Calculated properties

RPBE//rev-vdW-DF2 run on reaction Ni(CH2CHCH2)(Cp)* + H* → Ni(Cp)* + CH3CHCH2* on Al-terminated NiAl(100) (remark: no saddle was found on the path) finished: maximum energy along the proposed reaction path, relative to the separately adsorbed reactants = 0.85 eV
RPBE//rev-vdW-DF2 run on Si3H8_ads + Br_ads → SiH3SiH2SiH2_ads + HBr_ads on the ScSi(010) surface (axes c < a < b) terminated by both Sc and Si (remark: no saddle, and the path may rise further) finished: maximum energy along the proposed reaction path, relative to the separately adsorbed reactants = 2.94 eV
r2SCAN+rVV10//rev-vdW-DF2 run on reaction of adsorbed 1-dimethylamino-2-propoxide with H2O2* to form adsorbed 1-dimethylamino-2-propanol and OOH* on Ni(111), Hdmap: 1-dimethylamino-2-propanol, dmap: 1-dimethylamino-2-propoxide (remark: the same calculation in rev-vdW-DF2 missed its lab check; close to its periodic image, so may depend on the cell's size; no saddle was found on the path; a reactant or product has no intact minimum; further bonds break past the saddle) finished: maximum energy along the proposed reaction path, relative to the separately adsorbed reactants = 0.30 eV